Computed values

Within DFT (PBEsol), Cs2SnCl4Br2 [I4/mmm] is found to have a lowest zone-center optical phonon frequency (negative if imaginary) of 33.26 cm⁻¹, a mean electronic dielectric constant ε$_∞$ of 3.176 and a long-wavelength refractive index n$_∞$ averaged over polarisation directions of 1.782.